According to optB88-vdW, Mo8Ni (I4/mmm) has a density of states within about 0.2 eV of the Fermi energy of 1.099 states/eV per atom.